First-principles data

A surface As atom (bonded to 3 Ga, and to Ga of the adsorbate; 0.1 Å below the adsorbate-free surface's top heavy atom) beside intact adsorbed GaMe3 on clean GaAs(110) (0.74 nm⁻² coverage) was studied in r²SCAN+rVV10 (remark: at best metastable, as a reacted form is lower), where its shortest bond length As-Ga equals 2.42 Å, its longest bond length As-Ga equals 2.49 Å and its bond length As-Ga (to the adsorbate) equals 2.68 Å.